Calculated properties

Calculations on Na2TlInF6 (space group R3, rhombohedral) (+3% [0001]/[11-20] shear strain) with r2SCAN meta-GGA yield a lowest optical phonon at the zone centre (negative if imaginary) of 51.10 cm⁻¹, a mean electronic relative permittivity of 2.358 and a long-wavelength refractive index (mean over directions) of 1.536.